Si: the Si(001) surface with 1 Cl and 2 Ge added, structure 4edf49 was studied in PBEsol, where its total energy change from the initial state equals -1.49 eV.